ωB97M(2)//PBE0-D3(BJ) run on gas-phase reaction GeH3(OtBu) → GeH3(OH) + Me2C=CH2 (remark: not checked against measurements) finished: one-step enthalpy of the transition state relative to the reactants at 298 K = 242.7 kJ mol⁻¹
ωB97M-V//PBE0-D3(BJ) run on the gas-phase reaction Sb(NEt2)3 → SbH(NEt2)2 + EtN=CHMe (remark: not checked against measurements) finished: one-step enthalpy of the transition state relative to the reactants at 298 K = 252.3 kJ mol⁻¹, single-step barrier height in Gibbs free energy at 298 K and 1 bar = 254 kJ mol⁻¹, single-step barrier height in Gibbs free energy at 500 K and 1 bar = 254 kJ mol⁻¹, single-step barrier height in Gibbs free energy at 700 K and 1 bar = 254 kJ mol⁻¹
ωB97M(2)//PBE0-D3(BJ) run on gas-phase reaction Hf(NEt2)4 + H2S → Hf(NEt2)3(SH) + HNEt2 (remark: not checked against measurements; the barrier from the reactants' complex may be much higher) finished: one-step activation enthalpy at 298 K relative to the separated reactants = 3.8 kJ mol⁻¹
ωB97M(2)//PBE0-D3(BJ) run on the gas-phase reaction Si(NEt2)4 + H2O → Si(NEt2)3(OH) + HNEt2 (remark: not checked against measurements; the barrier from the reactants' complex may be much higher) finished: one-step activation enthalpy at 298 K relative to the separated reactants = 115.5 kJ mol⁻¹
PBE0-D3(BJ)//ωB97X-D3(BJ) run on gas-phase ligand exchange NbH3Cp2 + SiH3N(CH3)2 → NbH2(N(CH3)2)Cp2 + SiH4 (remark: not checked against measurements) finished: activation enthalpy at 298 K relative to the separated reactants on the singlet surface = 145.5 kJ mol⁻¹
PBE0-D3(BJ)//ωB97X-D3(BJ) run on gas-phase abstraction Ru(CH2CHCHCH2)(PhEt) + Cl → Ru(cyclo[C(CHCH3)CHCHCHCHCH])(CH2CHCHCH2) + HCl, PhEt: ethylbenzene (remark: the same calculation in ωB97M-V missed its lab check on activation energies; the saddle lies below the separated products) finished: enthalpy barrier at 298 K with respect to the free reactants on the doublet potential energy surface = -71.1 kJ mol⁻¹
r²SCAN-D4//ωB97X-D3(BJ) run on the gas-phase protolysis SiCl(CH3)3 + HCOOH → SiCl(CH3)2(OCHO) + CH4 (remark: the same calculation in ωB97M-V missed its lab check on activation energies) finished: activation enthalpy at 298 K relative to the separated reactants on the singlet surface = 132.2 kJ mol⁻¹
ωB97M-V//PBE0-D3(BJ) run on gas-phase reaction As(NHtBu)3 → As(NH2)(NHtBu)2 + Me2C=CH2 (remark: not checked against measurements) finished: one-step enthalpy of the transition state relative to the reactants at 298 K = 278.9 kJ mol⁻¹, single-step barrier height in Gibbs free energy at 298 K and 1 bar = 277 kJ mol⁻¹, single-step barrier height in Gibbs free energy at 500 K and 1 bar = 276 kJ mol⁻¹, single-step barrier height in Gibbs free energy at 700 K and 1 bar = 275 kJ mol⁻¹
PW6B95-D3(BJ)//ωB97X-D3(BJ) run on gas-phase reaction MoOF4 + Si(OH)(CH3)(OSiH3)2 → Mo(OSi(CH3)(OSiH3)2)(OH)F4, second reactant: a molecular model of a silanol beside a methyl; surface modeled: a low-k organosilicate (remark: not checked against measurements) finished: activation enthalpy at 298 K relative to the separated reactants on the singlet surface = 73.7 kJ mol⁻¹
ωB97M(2)//PBE0-D3(BJ) run on gas-phase reaction Ga(NEtMe)3 + NH3 → Ga(NH2)(NEtMe)2 + HNEtMe (remark: not checked against measurements; the saddle lies below the separated products; the reactants first form a complex; the barrier from the reactants' complex may be much higher) finished: one-step activation enthalpy at 298 K relative to the separated reactants = -5.3 kJ mol⁻¹
PW6B95-D3(BJ)//ωB97X-D3(BJ) run on the gas-phase protolysis WF6 + (CH3)2NNH2 → W(CH3N(CH3)NH)F5 + HF (remark: the same calculation in ωB97M-V missed its lab check on activation energies) finished: activation enthalpy at 298 K relative to the separated reactants on the singlet surface = 55.8 kJ mol⁻¹
r²SCAN-D4//PBE0-D3(BJ) run on gas-phase reaction SiHMe3 + H2O → SiHMe2(OH) + CH4 (remark: not checked against measurements; the barrier from the reactants' complex may be much higher) finished: one-step activation enthalpy at 298 K relative to the separated reactants = 175.6 kJ mol⁻¹